Calculated properties

Crystal, Symmetry, Theory, ΔH_mix relative to Zr₂N₂O (I4/mmm) and Hf₂N₂O (I4/mmm) [meV/atom]
HfZr₃N₄O₂, Amm2, r2SCAN meta-GGA, 1.267